Simulation summary

a single Pd atom on unsupported pristine trigonal-prismatic (1H) monolayer WSe₂ at 2% equibiaxial tensile strain was studied in HSE06+rVV10 on r2SCAN+rVV10 geometries (remark: not checked against measurements), where its barrier to pass through the sheet from where it lands equals 3.11 eV.